Computed values

As4 Ga2 Mg1 Sn1 (I-42m) by r²SCAN+rVV10 → formation energy -0.4 eV per atom
SrNi3Ge2 (P63/mmc), (10-12) surface, no spin by r2SCAN → work function 3.8 eV
Hf1 O5 Y2 (Cmcm), silicon in an interstitial position by r²SCAN, against HSE06's band edges → defect's donor level, below the conduction-band bottom 1.58 eV, defect's acceptor level, above the valence-band top 4.66 eV, defect's deepest level, from the nearer band edge 2.73 eV
hexagonal nickel nitride by r2SCAN → elongation of the equilibrium shape 1.05, flatness of the equilibrium shape 1, share of the equilibrium shape on its main form of face 42 %, mean surface energy of the equilibrium shape 1.78 J/m², formation energy of a 5 nm particle 0.160 eV per atom, sphericity of the equilibrium shape 0.96
O12 Ru2 Y5 (C2/m) by r2SCAN → largest atomic moment 1.34 μB, magnetisation 0.00 T, lead of parallel spins over the best other order -12 meV per magnetic atom
Mn1 O4 Pt1 (P21/c) by r2SCAN → largest atomic moment 2.40 μB, magnetisation 0.00 T, lead of parallel spins over the best other order -26 meV per magnetic atom
ordered CdTe0.25Se0.75 (I-42m) by r2SCAN → bulk modulus 48 GPa
In1 Y2 (P63/mmc) by r2SCAN → shear modulus 30 GPa, Young's modulus 78 GPa
Ge2 Mn1 (I4/mcm) by r2SCAN → energy of the cheapest swap of two unlike atoms 1.00 eV
Cd1 O5 Se2 (C2/c), (2 2 -1) slab by r²SCAN+rVV10 → surface energy 0.4 J/m²
AgGe3Te4 (Pm) by r²SCAN+rVV10 → bulk modulus 46 GPa
Ag1 Cl1 O2 Sr2 (R-3m) by r2SCAN → bulk modulus 55 GPa
Mg6 O8 Ti1 (Fm-3m) by r²SCANh → calculated band gap 5.1 eV
K2MgWO2(AsO4)2 (P1) by r2SCAN → formation energy -2.1 eV per atom
dimorphite (tetraarsenic trisulfide), (1 1 1) slab by r²SCAN+rVV10 → surface energy 0.2 J/m²
hexagonal ErInO3 by r²SCAN+rVV10 → bulk modulus 170 GPa